1. MoTaC₂ in P6̄m2, strained +6.75% in shear between [0001] and [112̄0]: DFT (r2SCAN) mean distance to the nearest neighbour 2.165 Å, shortest distance from Ta to its first shell of neighbours 2.193 Å, longest distance from Ta to its first shell of neighbours 2.367 Å
2. Co2Ga2Ge in P-3m1, +2% biaxial strain in the (0001) plane, other dimensions held: DFT (r2SCAN) mean distance to the nearest neighbour 2.430 Å, shortest distance from Ge to its first shell of neighbours 2.420 Å, longest distance from Ge to its first shell of neighbours 2.420 Å
3. layered perovskite MoSr₂O₄, strained +1.2% in shear between [110] and [001]: DFT (r2SCAN) mean distance to the nearest neighbour 2.135 Å, shortest distance from O to its first shell of neighbours 1.949 Å, longest distance from O to its first shell of neighbours 2.114 Å
4. InB₇P₆As₂ in P3m1, biaxially strained by +1.6% in the (0001) plane, cell otherwise fixed: r2SCAN+D3(BJ) mean distance to the nearest neighbour 2.030 Å, shortest distance from P to its first shell of neighbours 1.949 Å, longest distance from P to its first shell of neighbours 1.982 Å
5. Cr₂Sc₂Ba₃As₂O₅ in I4/mmm, biaxially strained by -3% in the (100) plane, cell otherwise fixed: DFT (r2SCAN) mean distance to the nearest neighbour 2.313 Å, shortest distance from As to its first shell of neighbours 2.502 Å, longest distance from As to its first shell of neighbours 2.528 Å
6. Al₆CoGe₂ in P6̄, -4.5% uniaxial deformation along [112̄0], cell otherwise fixed: DFT (r2SCAN) mean distance to the nearest neighbour 2.417 Å, shortest distance from Co to its first shell of neighbours 2.310 Å, longest distance from Co to its first shell of neighbours 2.499 Å
7. C₁₂H₂₄P₂Te₂ in P1̄: r2SCAN+D3(BJ) mean distance to the nearest neighbour 1.189 Å, lattice constant a 5.555 Å, lattice constant b 5.578 Å, lattice constant c 13.24 Å, mean distance from the P site to its first shell of neighbours 1.405 Å
8. V₃WC₂N₂ in P6̄m2, keeping the CrV₃C₂N₂ lattice: DFT (PBEsol) mean distance to the nearest neighbour 2.049 Å, mean distance from the W site to its 6 nearest neighbours 2.081 Å